Calculated properties

Task: estimate the r2SCAN result for Pb2O(SO4) (C2/m).
Answer: hole mass (along c) 1.9 m_e, hole mass (along b) 2.1 m_e and hole mass (normal to the bc plane) 7.2 m_e

Q: What does r2SCAN give for BaSc2S4 (Cmcm)?
A: The electron mass (along a) is 0.33 m_e, the electron mass (along b) is 0.70 m_e and the electron mass (along c) is 1.2 m_e.

Q: What does r2SCAN+rVV10 give for C12H10N4O2 (P21/c)?
A: The gap slope with pressure is -44.0 meV/GPa, the computed gap slope with log volume is 0.70 eV, the computed least direct gap slope with log volume is 1.04 eV and the hydrostatic bulk modulus is 15.9 GPa.

Task: estimate the r2SCAN result for TaNi12Si3 (tantalum nickel silicide) (P4/mmm).
Answer: mean Bader charge (Ta) 1.37 e, mean Bader charge (Ni) -0.22 e and mean Bader charge (Si) 0.41 e

Q: What does r2SCAN+U give for NiPdUO6 (nickel palladium uranium oxide) (P42nm)?
A: The largest spin moment within a sphere is 1.67 μB and the best other order less best altermagnet is -4.3 meV per magnetic atom.

Q: What does r2SCAN give for Hf2FeZn intermetallic (P4/mmm)?
A: The electrons per atom (filled shells, Hf 5d) is 3.3, the band centre from the Fermi level (filled shells, Hf 5d) is -2.16 eV, the electrons per atom (filled shells, Fe 3d) is 6.9, the band centre from the Fermi level (filled shells, Fe 3d) is -1.78 eV, the electrons per atom (filled shells, Zn 3d) is 9.9 and the band centre from the Fermi level (filled shells, Zn 3d) is -7.34 eV.

Q: What does r2SCAN+rVV10 give for La2IrBr (lanthanum iridium bromide) (R-3m)?
A: The electrons per atom (filled shells, La 5d) is 2.0, the band centre from the Fermi level (filled shells, La 5d) is -2.59 eV, the electrons per atom (filled shells, La 4f) is 0.2, the band centre from the Fermi level (filled shells, La 4f) is -2.60 eV, the electrons per atom (filled shells, Ir 5d) is 8.0 and the band centre from the Fermi level (filled shells, Ir 5d) is -2.86 eV.

Task: estimate the r2SCAN+rVV10 result for Au2SbTe2 (P-3m1).
Answer: mean interband ε2 from 800 to 2500 nm 47

Task: estimate the r2SCAN result for Sc4RhGa2Al (R-3m).
Answer: mean Bader charge (Sc) 1.44 e, mean Bader charge (Rh) -2.01 e, mean Bader charge (Ga) -1.32 e and mean Bader charge (Al) -1.13 e

Task: estimate the r2SCAN result for NaDy(SO4)2·H2O (P3121) (remark: 4f levels left out).
Answer: energy above hull 0.0 meV/atom and density 3.86 g/cm³
Experimentally, NaDy(SO4)2(H2O) (phase not stated) has a density of 3.78 g/cm³ (298 K, pycnometry).

Q: What does r2SCAN give for Ca2Ni12Cu5 intermetallic (R-3m)?
A: The states at the Fermi level is 1.14 per eV per atom.

Task: estimate the r2SCAN result for LaPtAl2 intermetallic (Cmcm).
Answer: elastic constant (C11) 185 GPa, elastic constant (C12) 50.9 GPa, elastic constant (C13) 87.2 GPa, elastic constant (C22) 131 GPa, elastic constant (C23) 47.8 GPa and elastic constant (C33) 145 GPa